First-principles data

DFT (r2SCAN) run on TaSb3O8 (Pc) finished: elastic stiffness C11 = 155 GPa, elastic stiffness C12 = 57.1 GPa, elastic stiffness C13 = 41.8 GPa, elastic stiffness C22 = 207 GPa, elastic stiffness C23 = 23.0 GPa, elastic stiffness C33 = 216 GPa